Simulation summary

| Crystal | Functional | Remark | Result |
|---|---|---|---|
| interface between tin(100) and ZrO2-ended cubic perovskite-type barium zirconate (001) | r2SCAN+rVV10 | - | interfacial separation 2.56 angstrom |
| amorphous Hf0.5Ta0.5O1.93N0.21 on 4H-SiC | r2SCAN with hybrid band edges | a learned potential made the glass | valence band offset of the semiconductor with respect to the insulator 1.37 eV |
| R-3c Al2O3(01-12) on Fm-3m RbBr(110) | r2SCAN+rVV10 with HSE06 band edges | - | valence band offset of the film with respect to the substrate -0.757 eV; conduction band offset of the film with respect to the substrate 2.08 eV |
| nickel diantimonide (010)/Cu2SiSe3(010) interface | r2SCAN+rVV10 | - | closest atomic contact across the interface 2.52 angstrom; interface dipole barrier -0.339 eV |
| Hf3In on top of zirconia | r2SCAN with HSE06 band edges | a learned potential made the glass; doubtful | φBp 4.27 eV |
| Hf2N2S(0001)/tetragonal zirconia(101) interface | r2SCAN+rVV10 | - | separation work 3.11 J m⁻²; closest atomic contact across the interface 2.03 angstrom; interface dipole barrier -0.0412 eV |
| Yb3Si5/SiGe(110) interface | r2SCAN with HSE06 band edges | - | φBn 0.587 eV; φBp 0.448 eV |
| xenon(100)/BaAu2P4(001) interface | r2SCAN+rVV10 | - | closest atomic contact across the interface 3.74 angstrom |